Simulation summary

ordered ZnSe0.4Te0.6 [R3m] by GGA-PBE => lowest optical phonon frequency at Γ (imaginary shown as negative) 29.42 cm-1
Al2GaIn2As5 [R3m] by MACE-MPA-0 (machine-learned potential) => lowest optical phonon frequency at Γ (imaginary shown as negative) 34.56 cm-1